Calculated properties

LDA run on trigonal Mo2S2TeSe in No. 156, (1,1) superlattice finished: theoretical band gap = 0.39 eV
HSEsol run on SnSSe, sheet finished: theoretical band gap = 1.60 eV